Computed values

Within LAK, a neutral Ge interstitial in Ge3N4 [I-43d] (28-atom cell, Ge-rich) (remark: doubtful: it includes the strain energy of another functional's geometry) is found to have a formation energy of 8.6 eV.